Computed values

compound	symmetry	system	theory	remark	result
the reaction Rh(acac)(CO)2* → Rh(CO)2* + acac* on Rh(211) precovered with 7.3 CO per nm²	-	1.78 nm² cell, acac: acetylacetonate	optB88-vdW//rev-vdW-DF2	the same calculation in rev-vdW-DF2 missed its lab check on clean surfaces' barriers; it binds differently on the clean surface	transition-state energy relative to that on the clean surface, both referenced to the gas phase 1.98 eV
the aqueous cleavage of the W-O bond of WO2(OH)-OWO2OH (a cluster model of WO3) by H3PO4	-	1 further explicit water, etchant at 1 mol/L, a path on which the metal first binds the new group	LC-ωPBE-D3(BJ)/SMD//B3LYP-D4	this method missed its lab check; the change with temperature is unreliable; the metal has fewer neighbors than in many solids, so may react far more easily than its film; the metal may hold too few waters; ωB97M-V's barriers on metals are below measured ones; forms with a further bridge, which can be much lower, were left out	base-10 logarithm of the per-bond Eyring rate in s⁻¹ at 80 °C and an etchant concentration of 1 mol L⁻¹ 7.2; base-10 logarithm of the per-bond Eyring rate in s⁻¹ at 160 °C and an etchant concentration of 1 mol L⁻¹ 8.4
CuAu-I ordered In₀.₅Ga₀.₅As	-	vanadium interstitial migration, an ordered alloy, path: the lowest for long-range travel within one plane, charge +2	r2SCAN meta-GGA	an unconfirmed saddle; not checked against measurements	lowest eigenvalue of the saddle-point elastic dipole tensor relative to the orientation-averaged ground state (positive for lattice expansion) 4.0 eV; intermediate principal component of the activation elastic dipole, saddle point minus orientation-averaged ground state (positive if it expands the crystal) 4.9 eV; largest eigenvalue of ΔPij = Pij(saddle) − ⟨Pij(ground state)⟩ averaged over orientations (positive for lattice expansion) 6.5 eV
non-crystalline In–Ga–Zn oxide with [In]:[Ga]:[Zn] = 2:1:1	-	O atom (bonded to 1 In, 1 Ga and 1 Zn at 1.81 to 2.05 Å), non-defective cell, melt-quench realization 8	r²SCAN with semicore states	such values missed their lab check; a learned potential made the glass	¹⁷O C_Q 4.50 MHz
amorphous oxide of In and Ga in the atomic ratio 1:1	-	In atom (bonded to 6 O; 3.84 Å from the defect) at an O vacancy holding one H (charge +1; as H on metal; the missing O was bonded to 3 In and 1 Ga; nearest metals Ga at 1.9 Å, In at 2.3 Å, In at 2.6 Å, In at 2.7 Å and Ga at 3.6 Å)	HSE06 on r²SCAN geometries	such values missed their lab check, which had only other elements; a learned potential made the glass	QCC C_Q for In-115 230 MHz
one S atom on an unsupported h-BN monolayer with a 21.8° misorientation tilt boundary of five- and seven-membered rings bearing B–B bonds	-	the two faces of the relaxed defect are inequivalent, one labelled upper	HSE06-D3(BJ) on r²SCAN+rVV10 geometries	r2SCAN+rVV10 missed the one such barrier measured; bonds of the sheet break open; partly strain, at r2SCAN+rVV10's lattice constant	energy of the penetration transition state with respect to the isolated atom 1.38 eV; ETS for crossing the sheet vs an adatom on the pristine sheet 2.16 eV
one carbon atom on suspended defect-free monolayer 1H-MoS₂	-	transition-state structure for through-plane transport	rev-vdW-DF2 on r²SCAN+rVV10 geometries	bonds of the sheet break open	net spin magnetisation 2 μB
MgZnO₂:H (space group Pmc2₁) with H substituting 6.25% of O, [H_O] = 2.6×10²¹ cm⁻³	-	ordered alloy, periodic array of neutral dopants, site beside 2 Mg and 2 Zn, at the undoped r2SCAN lattice, site symmetry m, no spin-orbit coupling	LAK on r²SCAN geometries	not checked against measurements; another form is close in energy, and other methods may prefer it	εF − εc for the undoped host with a jellium background at matched electron concentration 1.561 eV
clean C54-TiSi₂(001)	-	surface Si atom (bonded to 2 Si and 4 Ti, and to S of the adsorbate; 0.1 Å below the adsorbate-free surface's top heavy atom) beside adsorbed atomic S, at a coverage of 0.64/nm²	r²SCAN+rVV10	the thin slab distorts; the surface is metastable, as it has a lower form	shortest Si-Si bond distance 2.41 Å; maximum Si–Si bond length 2.44 Å; shortest Si-Ti bond distance 2.54 Å; longest Si–Ti bond length 3.05 Å; Si–S(ads) bond length 2.23 Å
ZnTe	F4̄3m, #216	Ge_{Zn} center, lowest-energy configuration for each charge state	DD-r²SCAN	not checked against measurements	isotropic elastic dipole in charge state +1 with the Fermi level at the VBM (positive for lattice expansion) 4.6 eV
baddeleyite (ZrO₂)	-	Cl_{O}-Al_{Zr} complex, charge -1, spin 1/2, on the O site with 3 Zr at a mean 2.09 Å, about C1 symmetry, nucleus: Zr with 7 O at 2.05 to 2.30 Å, 3.29 Å from the atom with the most spin	DD-PBE0 on HSE06 geometries	hardly checked against measurements for such a metal; much of the isotropic part may be the PAW potential's error; the isotropic part is numerically unsure by about 3 MHz; the orbital term is left out, and may be large; the isotropic part lacks core polarization	a_iso(⁹¹Zr) 9.07 MHz
Ni3Si	Pm-3m	Ag migration by the vacancy mechanism, on Ni's site, paired with a vacancy of Ni	optB86b-vdW on r²SCAN geometries	not checked against measurements	impurity–vacancy binding energy (positive if attractive) 0.33 eV
otherwise clean GaAs(111)A-2×2	-	reaction PH3(g) + CH3* → PH2* + CH4(g) (exchange with a surface group; the molecule's H atom bonds to the surface group's C atom, and the rest of the molecule stays on the surface) at a surface Ga atom, a neighbouring As bears H, 1.66 nm² cell	transition-state theory on RPBE//r²SCAN+rVV10	not checked against measurements	log rate (base 10, s⁻¹ per free site) with the gas at 1 Torr as the initial state, at 400 °C -6.2; log rate (base 10, s⁻¹ per free site) with the gas at 1 Torr as the initial state, at 550 °C -4.7; log rate (base 10, s⁻¹ per free site) with the gas at 1 Torr as the initial state, at 700 °C -3.6
clean (101̄0) surface of AlN	-	C atom (bonded to 3 H and N; one of 6 alike) of adsorbed HfCp(NMe2)3 (with a ligand detached from its metal), at a coverage of 0.59/nm²	HSE06 ΔSCF on r²SCAN+rVV10 geometries	not checked against measurements; partly dissociated, with a bond stretched by over 18%; at best metastable, as a reacted form is lower	C 1s core-level shift relative to C bonded to 3 H and one N in gas-phase CpHf(NMe2)3 0.03 eV
beta-Ga₂O₃	C2/m, #12	Liᵢ-C_{O} complex, charge 0, spin 1/2, on the O site with 4 Ga at a mean 2.01 Å, about C1 symmetry, nucleus: Ga with 5 O at 1.95 to 2.17 Å and 1 C at 2.05 Å, 2.05 Å from the atom with the most spin	DD-PBE0 on HSE06 geometries	this charge is never the stable one; the isotropic part lacks core polarization	gallium-69 contact hyperfine constant 74.6 MHz; ⁶⁹Ga anisotropic hyperfine parameter b (A∥ = a + 2b) 11.0 MHz
TiN(111)–Hf₀.₅Zr₀.₅O₂–TiN(111) sandwich structure with Hf₀.₅Zr₀.₅O₂ in the orthorhombic phase	-	N atom (bonded to 2 Ti at 2.10 to 2.16 Å and 3 Zr at 2.16 to 2.26 Å; 2.4 Å from the defect's centre; 1.3 Å outside the electrode's outer plane that the polarization points towards) at a Ti vacancy (in the electrode's outer plane that the polarization points towards) in a stack	LAK ΔSCF on r²SCAN geometries	atoms' shifts narrowly missed their lab check; one small model of the interface; atoms move off their sites; the stack's own moments are left out	N 1s BE (vs. EF, calibrated to one measured line) 396.84 eV; EB(N 1s) − mean EB(N 1s, defect-free electrode interior) -0.15 eV